1. Ho-doped polar orthorhombic Hf₀.₅Zr₀.₅O₂ (Pca2₁) with Ho on 6.25% of cation sites and charge-compensating vacancies on 1.56% of O sites, relaxed lattice parameters and positions (zero stress), one Hf₁₅Zr₁₅Ho₂O₆₃ SQS, no configurational averaging: r2SCAN+rVV10 effective coordination number of Ho 6.4, mean bond length of Ho 2.258 Å, effective coordination number of Hf 6.7, mean bond length of Hf 2.131 Å, effective coordination number of Zr 6.6, mean bond length of Zr 2.142 Å